{"compound": "monoclinic HfO₂", "system": "Ba(Hf)–Va(O) complex, O site with 3 Hf ligands, mean bond length 2.08 Å, net spin moment 0 μB when the charge is 0 and 1 μB when it is -1", "method": "r2SCAN", "remark": "from an extrapolated curve; such values missed their lab check", "relaxation energy in charge state -1, from the equilibrium geometry of charge state 0 [eV]": 1.24, "Huang–Rhys factor on the q = -1 potential energy surface, starting from the q = 0 structure": 44}
{"compound": "ordered Hf₀.₅Zr₀.₅O₂", "space_group": "Pc", "system": "W(Hf)–Oᵢ complex, polar orthorhombic phase, Hf and Zr in alternate (001) planes, charge -1, spin 1/2, about C1 symmetry, nucleus: W with 7 O at 1.85 to 2.24 Å, part of the defect and with the most spin", "method": "DD-PBE0 on HSE06 geometries", "remark": "transition-metal guests' couplings missed their lab check; much of the isotropic part may be the PAW potential's error; the PAW potential made test molecules' isotropic parts too large; the orbital term is left out, and may be large; the isotropic part lacks core polarization", "A_iso(¹⁸³W) [MHz]": -185}